Simulation summary

1. zirconium silicide (ZrSi2) (Cmcm, orthorhombic), vacancy-assisted Sb migration, substitutional on the Si site, bound to V_Si, lattice parameters c < a < b: RPBE on r2SCAN geometries (remark: not checked against measurements) solute-vacancy binding energy (positive if they attract) 0.20 eV
2. intermetallic RhAl (Pm-3m, cubic), vacancy-assisted Si migration, begun from Si on an Rh site and an Rh vacancy, lowest pair configuration with Si relocated to an Al site: r²SCAN (remark: not checked against measurements; the host rearranges differently round the pair and the lone vacancy) solute-vacancy binding energy (positive if they attract) 0.22 eV
3. vanadium nitride (VN) (P-6m2, hexagonal), vacancy-assisted Sn migration, occupying the V lattice site, associated with a missing V atom: r²SCAN (remark: not checked against measurements; a structure wasn't relaxed in its final electronic state) solute-vacancy binding energy (positive if they attract) 0.65 eV